Calculated properties

- Hf₂Te₃Se in #6: MACE-MPA-0 (machine-learned potential) (remark: doubtful: it includes the strain energy of another functional's geometry) mixing energy relative to HfSe₂ and HfTe₂ in the R3̄m structure -0.392 meV/atom